DFT results

Calculations on the initial uptake of MoCl5 after the inhibitor (dimethylamino)trimethylsilane (100 Pa; a full layer wherever it stays) on bare Mo(110) versus dried amorphous SiO2, with strained, exposed Si and 1.4 free OH per nm² (precursor pressure of 10 Pa) with transition-state theory on optB88-vdW//r²SCAN+rVV10 (no better than guessing on published processes) (remark: r2SCAN+rVV10 missed its lab check on sticking probabilities; first steps on ideal surfaces, not a film's selectivity; one patch of a glass that a learned potential made; the slab has a lower form; this approach missed its lab check on selectivity; uptake on Mo(110) may be too high) yield a log10 of the uptake rate on Mo(110) over that on dried SiO2 (250 °C) of 6.6.